DFT results

orthorhombic EuCrO3; r²SCAN+U; average volume per atom 11.2 Å3/atom
AmBO3 (No. 62); r²SCAN+rVV10; total magnetic moment per atom 0.00 μ_B/atom